1. AlSb (I4̄m2, tetragonal): MACE-MPA-0 (machine-learned potential) highest Gamma-point phonon wavenumber of the calculated cell 288.4 cm⁻¹
2. PdPb₂ (I4/mcm, tetragonal), (101) surface plane, 4.4 Å slab: DFT (r2SCAN) workfunction 4.1 eV